Calculated properties

Calculations on the complex formed by a Si-site vacancy and H at an interstitial site in low quartz (SiO2) (total spin moment of 2 μB in the +1 charge state and 1 μB in the 0 charge state) with DD-r2SCAN (remark: such values missed their lab check) yield a classical (Franck-Condon) emission energy for radiative electron capture at charge +1 of 2.02 eV, a vertical optical ionization energy, electron to the conduction band, initial charge state 0 of 9.44 eV, a vertical PL energy, valence band hole captured by the defect at q = 0 of 1.14 eV and a vertical photoionisation energy for hole release from charge state +1 of 8.56 eV.
With ωB97M-V/SMD//B3LYP-D4, we obtain for the aqueous cleavage of the Si-Si bond of SiH-Si at a corner of a ten-atom cage cut from silicon and capped with H, as on a (111) face (a cluster model of silicon) by HF2⁻ with NH4⁺ (3 further explicit waters, etchant at 1 mol/L, its parts already together, an alternative to the lowest path found, direct path with no adduct) (remark: this method missed its lab check) an activation free energy at 25 °C (largest rise from the reactants or any earlier minimum) of 118.6 kJ/mol.
With transition-state theory on RPBE with PBEsol's prefactor, we obtain for isolated Al_ad on Ti(0001) (biaxial tension, ε = 1.5%) (remark: not checked against measurements; only a scale, as the barrier is under 3 kT) a rate constant k_hop(250 °C) per path, easiest direction of 4.4e+11 s⁻¹ and a rate constant k_hop(400 °C) per path, easiest direction of 7.4e+11 s⁻¹.
With rev-vdW-DF2, we obtain for an ordered monolayer of the thiol C10H5F17S (R-SH → RS* + ½ H2, R = 1H,1H,2H,2H-perfluorodecyl) on bare TiC(100) (3.57 molecules per nm², 2 per cell) (remark: not checked against measurements) a per-molecule reaction energy ΔEr (from the uncoated surface and gaseous reactant, ΔEr < 0 favorable) of -1.46 eV, a reaction energy per unit area relative to the uncoated surface and gas-phase molecules (negative = favorable) of -5.2 eV/nm² and a work function of the surface without the monolayer of 4.68 eV.
Calculations on the etch step *Al + *NH2 + HBr(g) → *Al-Br + NH3(g) (HBr turning NH2 into NH3; once the site has reacted with 2 HBr) on adsorbate-free AlN(10-10) (simulation cell of 0.93 nm²) with r2SCAN+rVV10 yield a zero-point contribution to the adsorption energy of the reactant of 0.02 eV and a change in zero-point energy from isolated reactants to isolated products of 0.04 eV.
With PBEsol ΔSCF on r2SCAN geometries, we obtain for the complex formed by Zn replacing Al and Zr replacing Al in sapphire (Al2O3) (charge 0, atom: Zr with 6 O at 2.03 to 2.07 Å, part of the defect) (remark: such values missed their lab check, which had only other elements) a Zr 3d core-level binding energy shift relative to substitutional Zr on the Al site in charge state +1 of -0.73 eV.
Calculations on one impact of a neutral 5 eV H atom on GaN (0001) bearing three Cl atoms for each four Ga atoms of the top layer (incident normal to the surface, aimed at a point 0.1 Å from the highest Ga atom, on a line 1.78 Å from Cl 1.8 Å above the top and 1.85 Å from Cl 1.8 Å above the top, slab at 0 K, depths below the host's highest atom, with negative values above it) with r2SCAN molecular dynamics (remark: one trajectory, not a mean) yield a potential energy change ΔV at 68.7 fs along the trajectory of 0.27 eV.
Calculations on a zero-bias MIM junction of FE Hf0.5Zr0.5O2(001) (Pca2_1) with W(110) on both sides (t = 8 cation layers, cation-ordered, W (bcc) strained to lattice-match the film, abrupt monodomain model, P = 0 for cubic fluorite, upper interface with La on every outermost cation site and 1/2 V_O per site, P down (away from the upper interface)) with LDA on r2SCAN+rVV10 geometries (remark: not checked against measurements) yield a Δ(E_CBM − EF) at the top interface relative to the stoichiometric termination of 0.67 eV.